1. scandium zirconium nitride (Sc₂ZrN₃) in P3̄m1, (101̄0) facet, thickness t = 5.5 Å: optB88-vdW work function 3.3 eV
2. stishovite (SiO₂) in P4₂/mnm, neutral Oᵢ, 24-atom cell, O-rich growth conditions: MACE-MPA-0 (machine-learned potential) formation energy 5.4 eV
3. Ba3SiO5 in P-43m, Bi substituting for Si, 1 in 4: DFT (LDA) (remark: doubtful: it includes the strain energy of another functional's geometry) substitution energy 7.9 eV
4. Al2PAs in C2, neutral Al vacancy (next to 2 As and 2 P), 36-atom cell: DFT (LDA) (remark: doubtful: the cell, or its vacuum, may be too small for this result) computed widest gap near the Fermi level 1.028 eV, computed gap between filled and empty levels 0.037 eV
5. AgInSSe in I2₁2₁2₁, Tl_In, substituted fraction x = 1/8: DFT-HSE06 computed widest gap near the Fermi level 1.088 eV, computed gap between filled and empty levels 1.088 eV
6. In₇GaSe₆S₂ in P1, neutral V_In (site 5 of 7), 32-atom supercell: r2SCAN+D3(BJ) mean outward shift of the defect site's first shell of neighbours -0.404 Å, largest shift of a host atom 1.496 Å
7. rubidium tin arsenide (Rb₂SnAs₂) in Ibam, P_As, substituted fraction x = 1/12: DFT-HSE06 substitution energy 0.2 eV
8. Y-Ir-In compound Y₅Ir₄In in P4/mmm, (110) facet, thickness t = 4.7 Å: r2SCAN+SOC (remark: doubtful: it includes the strain energy of another functional's geometry) surface energy 1.2 J/m²
9. barium indium oxide (Ba₇In₃O₂) in P2/m, La_Ba (site 3 of 4), substituted fraction x = 1/14: mBEEF (remark: doubtful: it includes the strain energy of another functional's geometry) substitution energy -0.3 eV
10. Nb-Cu compound Nb₂Cu in I4/mcm, (101) facet, thickness t = 3.8 Å: DFT-PBEsol computed band gap 0.0 eV
11. Hf₃TiS₅Se₃ in Cm: rVV10 electron effective mass 0.65 electron masses
12. lithium silver aluminum sulfide (LiAgAl₂S₄) in I4̄, Sb_S, substituted fraction x = 1/16: DFT-HSE06 computed widest gap near the Fermi level 1.400 eV, computed gap between filled and empty levels 0.957 eV, net spin moment of the cell 1 μB, largest spin moment on one atom 0.299 μB